clean Mo(110), reaction HfCl4 → HfCl3* + Cl* at a full inhibitor layer of aniline (bound by aniline → C6H6N* + ½ H2; 2.6 per nm²), slab cell with a surface area of 1.54 nm²
functional: r2SCAN+rVV10
remark: an unconfirmed saddle; the inhibitors move aside, over an unknown barrier
transition-state Bader charge of the reacting Mo atom: 0.39 e
transition-state Bader charge of the reacting Hf atom: 2.31 e
transition-state Bader charge of the reacting Cl atom: -0.68 e